At the r²SCAN+rVV10 level, the reaction N-H* + N-Zr(NMe2)3* → (N)2Zr(NMe2)2* + HNMe2 (later ligand exchange; following N-H* + Zr(NMe2)4 → N-Zr(NMe2)3* + HNMe2; the grafted Zr is bonded to one NH and one NH2 of the surface) on β-Si3N4(0001) with 6.0 NH2 and 6.0 NH per nm² (1.50 nm² cell) (remark: may be largely strain) shows a position of the slab's highest filled level on the vacuum scale following the reaction and release of any volatile product of -4.49 eV, a slab LUMO energy relative to vacuum after the reaction step (any gaseous product removed) of -1.05 eV and a change in outward dipole moment per cell from the pre-reaction to the post-reaction surface (any gaseous product removed) of 0.00 e Å.
At the r²SCAN+rVV10 level, the reaction O-H* + (O)2GaMe* → (O)3Ga* + CH4 (later ligand exchange; following O-H* + GaMe3 → O-GaMe2* + CH4 and then O-H* + O-GaMe2* → (O)2GaMe* + CH4; the grafted Ga is bonded to two O and one OH of the surface) on hydroxylated α-Al2O3(0001), with 15.3 bridging OH per nm² (1.37 nm² cell) shows an E$_{HOMO}$ − E$_{vac}$ of the slab before the reaction step of -5.63 eV, a slab LUMO energy relative to vacuum before the reaction step of -0.77 eV and an outward dipole moment of the cell at the transition state relative to the unreacted surface of 0.13 e Å.
According to r²SCAN+rVV10, the etch step (*O)3Si(OH) + H2O(g) + H2O(g) → (*O)2Si(OH)2 + *OH + H2O(g) (H2O breaking the Si-O back bond, with a second H2O as the proton's relay) on a-SiO$_2$ slab carrying 1.4 free OH per nm² of surface (at the Si atom initially coordinated to four O atoms at 1.62, 1.64, 1.64 and 1.66 Å, breaking the 1.66 Å bond, 1.45 nm² supercell) (remark: one patch of a glass that a learned potential made; one site of one small amorphous model; the surface is metastable, as it has a lower form) has an E$_{HOMO}$ − E$_{vac}$ of the slab before reaction of -8.00 eV, a lowest unoccupied level of the slab relative to the vacuum level before reaction of -2.22 eV and an outward dipole moment of the cell at the TS relative to the unreacted surface of -0.09 e Å.
According to r²SCAN+rVV10, the etch step (*Ge)Ge(OH)3 + H2O(g) + NH3(g) → *GeH + Ge(OH)4(g) + NH3(g) (H2O breaking the last Ge-Ge back bond, with NH3 as the proton's relay; once the site has reacted with 2 H2O) on hydrogen-terminated germanium (110) with one Ge-H bond per top-layer atom (cell area 1.36 nm²) (remark: its k-points omit Γ, so the gap may be too wide; may include the relief of strain in an etched pit) has a highest occupied eigenvalue of the reacted slab, referenced to the vacuum level, with no gas-phase products present of -5.01 eV and a lowest unoccupied energy level of the slab relative to vacuum after the reaction step and removal of any gaseous product of -2.83 eV.
At the r²SCAN+rVV10 level, the reaction Ga(CH3)3(g) + H* → Ga(CH3)2* + CH4(g) (exchange with a surface group; the two bonds swap partners) at a surface Ge atom next to Si on H-covered Si(001)-2×1 (2.36 nm² cell) (remark: its k-points omit Γ, so the gap may be too wide) shows an E$_{HOMO}$ − E$_{vac}$ of the slab before the reaction step of -5.38 eV, a slab LUMO energy relative to vacuum before the reaction step of -3.39 eV and a position of the slab's highest filled level on the vacuum scale following the reaction and release of any volatile product of -5.20 eV.
According to r²SCAN+rVV10, the reaction O-H* + O-InMe2* → (O)2InMe* + CH4 (later ligand exchange; following O-H* + InMe3 → O-InMe2* + CH4; the grafted In is bonded to one O and one OH of the surface) on Si(100)-(2×1), with one OH and one H on each dimer, and every OH on the same side of the row (1.18 nm² cell) (remark: its k-points omit Γ, so the gap may be too wide) has an E$_{HOMO}$ − E$_{vac}$ of the slab before the reaction step of -4.66 eV, a slab LUMO energy relative to vacuum before the reaction step of -3.16 eV and a position of the slab's highest filled level on the vacuum scale following the reaction and release of any volatile product of -4.46 eV.
According to r²SCAN+rVV10, the etch step (*C)Si(OH)3 + H2O(g) → *CH + Si(OH)4(g) (H2O breaking the last Si-C back bond; once the site has reacted with 2 H2O) on 4H-SiC(0001), with one H on each top Si atom (0.98 nm² cell) (remark: may include the relief of strain in an etched pit; on the hexagonally stacked one of this polytype's two terraces) has a highest occupied eigenvalue of the reacted slab, referenced to the vacuum level, with no gas-phase products present of -6.03 eV, a lowest unoccupied energy level of the slab relative to vacuum after the reaction step and removal of any gaseous product of -3.24 eV and a change in outward dipole moment per cell after the reaction step and removal of any gaseous product, relative to the surface before the step of -0.20 e Å.
At the r²SCAN+rVV10 level, the etch step (*NH)2(*O)Si(OH) + H2O(g) → (*NH)2Si(OH)2 + *OH (H2O breaking the Si-O back bond) on amorphous Si$_2$N$_2$O surface with 1.7 NH$_2$/nm², 3.4 OH/nm² and 3.4 NH/nm² (cleavage of the 1.66 Å bond of the Si initially coordinated by O at 1.62 and 1.66 Å and N at 1.70 and 1.73 Å, cell area 1.18 nm²) (remark: one patch of a glass that a learned potential made; one site of one small amorphous model; the surface is metastable, as it has a lower form) shows an E$_{HOMO}$ − E$_{vac}$ of the slab before reaction of -5.58 eV, a lowest unoccupied level of the slab relative to the vacuum level before reaction of -1.14 eV, an outward dipole moment of the cell at the TS relative to the unreacted surface of 0.03 e Å and a net charge on the reacting Si atom at the transition state from Hirshfeld population analysis of 0.51 e.